Calculated properties

elementary step Ir(acac)3* → Ir(acac)2* + acac* on Ir(111) with 3.7 CH3 nm⁻² preadsorbed, 1.61 nm² cell, acac: acetylacetonate by optB88-vdW//rev-vdW-DF2 (remark: the same calculation in rev-vdW-DF2 missed its lab check on clean surfaces' barriers; any barrier to entering the layer is left out; DFT didn't follow the whole path) -> energy of the transition state relative to the gas-phase reactant -0.10 eV